Computed values

Within r2SCAN, SrY2Pd3 (P4/mmm) is found to have a resistivity times mean free path along worst axis of 14.3 ×10⁻¹⁶ Ω m².
HfZn2Si (P4/mmm) was studied in r2SCAN, where its resistivity times mean free path along worst axis equals 15.5 ×10⁻¹⁶ Ω m².
Within r2SCAN, LiCaGa4 (P-6m2) is found to have a resistivity times mean free path along worst axis of 19.1 ×10⁻¹⁶ Ω m².
Within r2SCAN, Ca2NiCuP2 (P-6m2) is found to have a resistivity times mean free path along worst axis of 313 ×10⁻¹⁶ Ω m².
Ni4Rh3 (I4/mmm) was studied in r2SCAN, where its resistivity times mean free path along worst axis equals 10.2 ×10⁻¹⁶ Ω m² and its spin polarisation of current equals 11 %.
BaSrCa14 (Amm2) was studied in r2SCAN, where its resistivity times mean free path along worst axis equals 40.3 ×10⁻¹⁶ Ω m² and its spin polarisation of current equals 19 %.
NbAgAu2 (P4/mmm) was studied in r2SCAN, where its resistivity times mean free path along worst axis equals 14.0 ×10⁻¹⁶ Ω m².
Within r2SCAN, Sn2TaNbSe4 (P-6m2) is found to have a resistivity times mean free path along worst axis of 102 ×10⁻¹⁶ Ω m².
Ce3PdPt2Sn3 (P-62m) was studied in r2SCAN, where its resistivity times mean free path along worst axis equals 55.4 ×10⁻¹⁶ Ω m² and its spin polarisation of current equals -5 %.
Within r2SCAN, Li4Cu3O6 (Cm) is found to have a resistivity times mean free path along worst axis of 925 ×10⁻¹⁶ Ω m² and a spin polarisation of current of 100 %.
Within r2SCAN, Sc7In3 (Immm) is found to have a resistivity times mean free path along worst axis of 47.0 ×10⁻¹⁶ Ω m² and a spin polarisation of current of 22 %.
ScGe2 (I41/amd) was studied in r2SCAN, where its resistivity times mean free path along worst axis equals 33.9 ×10⁻¹⁶ Ω m².
UGeSe (I4/mmm) was studied in r2SCAN, where its resistivity times mean free path along worst axis equals 117 ×10⁻¹⁶ Ω m².
Pd2Pt3Zn (Fddd) was studied in r2SCAN, where its resistivity times mean free path along worst axis equals 12.7 ×10⁻¹⁶ Ω m².
Ba2PtZn3Sn4 (P-4m2) was studied in r2SCAN, where its resistivity times mean free path along worst axis equals 50.2 ×10⁻¹⁶ Ω m².
Within r2SCAN, Ni6GaAl5 (Cmmm) is found to have a resistivity times mean free path along worst axis of 8.20 ×10⁻¹⁶ Ω m².
Within r2SCAN, W3Ni2Ir2 (Cmmm) is found to have a resistivity times mean free path along worst axis of 28.4 ×10⁻¹⁶ Ω m².
ScMgGa2 (Cmcm) was studied in r2SCAN, where its resistivity times mean free path along worst axis equals 19.5 ×10⁻¹⁶ Ω m².
Within r2SCAN, TiNiPd (C2/m) is found to have a resistivity times mean free path along worst axis of 18.0 ×10⁻¹⁶ Ω m².
Within r2SCAN, Sc2GaAl2 (P4/mbm) is found to have a resistivity times mean free path along worst axis of 18.7 ×10⁻¹⁶ Ω m².
CaNi4In2 (I4/mcm) was studied in r2SCAN, where its resistivity times mean free path along worst axis equals 23.4 ×10⁻¹⁶ Ω m².
CuGaO2 (I-42d) was studied in r2SCAN, where its resistivity times mean free path along worst axis equals 208 ×10⁻¹⁶ Ω m².
Within r2SCAN, Pd2As (Amm2) is found to have a resistivity times mean free path along worst axis of 14.2 ×10⁻¹⁶ Ω m².
Within r2SCAN, La2MgFe2 (Cmmm) is found to have a resistivity times mean free path along worst axis of 29.5 ×10⁻¹⁶ Ω m² and a spin polarisation of current of 22 %.
Ag2InGa (R-3m) was studied in r2SCAN, where its resistivity times mean free path along worst axis equals 11.5 ×10⁻¹⁶ Ω m².
Within r2SCAN, Ca2PtGe3 (Cm) is found to have a resistivity times mean free path along worst axis of 68.4 ×10⁻¹⁶ Ω m².
Hf4Al2CN (P-3m1) was studied in r2SCAN, where its resistivity times mean free path along worst axis equals 17.3 ×10⁻¹⁶ Ω m².
TiFeIr4Zn2 (P4/mmm) was studied in r2SCAN, where its resistivity times mean free path along worst axis equals 24.5 ×10⁻¹⁶ Ω m² and its spin polarisation of current equals 51 %.
LaPdBi2 (I4/mmm) was studied in r²SCAN+rVV10, where its resistivity times mean free path along worst axis equals 31.3 ×10⁻¹⁶ Ω m².
Within r2SCAN, Ba5Rh2Ag (I4/mcm) is found to have a resistivity times mean free path along worst axis of 38.0 ×10⁻¹⁶ Ω m².
Ca2Co12As7 (P-6) was studied in r2SCAN, where its resistivity times mean free path along worst axis equals 95.8 ×10⁻¹⁶ Ω m² and its spin polarisation of current equals 43 %.
YPt5Si (P4/mmm) was studied in r2SCAN, where its resistivity times mean free path along worst axis equals 35.7 ×10⁻¹⁶ Ω m².